Computed values

- pristine (10-10)-oriented slab of wurtzite-phase ZnO, surface Zn atom (bonded to 3 O, and to O of the adsorbate; level with the adsorbate-free surface's top heavy atom) beside reacted acetic acid (split into C2H3O2 (on Zn) and H (on O)), adsorbate coverage of 0.75 per nm²: HSE06 ΔSCF on r²SCAN+rVV10 geometries (remark: its calibration, in a metal, may not carry over; other products may be lower) core-level Zn 2p3/2 binding energy (from the vacuum level of the adsorbate-free surface, calibrated to one measured line) 1026.77 eV